First-principles data

Sc-Ag-Ni-Zn compound Sc<sub>4</sub>AgNi<sub>2</sub>Zn (R-3m, rhombohedral); DFT-PBEsol; density of states within about 0.2 eV of the Fermi level 0.749 states/eV per atom; shear modulus (Hill average) 36.38 GPa; Young's modulus (Hill average) 97.55 GPa; elastic constant C11 155.0 GPa; elastic constant C12 78.77 GPa; elastic constant C13 75.13 GPa
Ru-Ni-Al compound Ru<sub>2</sub>NiAl<sub>3</sub> (P4/mmm, tetragonal), uniaxial ε_[001] = +1.6%, ε<sub>⊥</sub> = 0; DFT-r2SCAN; density of states within about 0.2 eV of the Fermi level 0.522 states/eV per atom; energy relative to the unstrained cell 3.132 meV/atom; uniaxial stress, positive in tension 5.264 GPa
LuNiGa5 (P4/mmm), +3% biaxial strain in the (001) plane; HSE12s; density of states within about 0.2 eV of the Fermi level 0.337 states/eV per atom; energy relative to the unstrained cell 16.23 meV/atom; mean in-plane stress, positive in tension 4.836 GPa
Ge<sub>2</sub>Si<sub>2</sub>C (Imm2, orthorhombic), -3.6% (100) biaxial strain; TM; density of states within about 0.2 eV of the Fermi level 0.077 states/eV per atom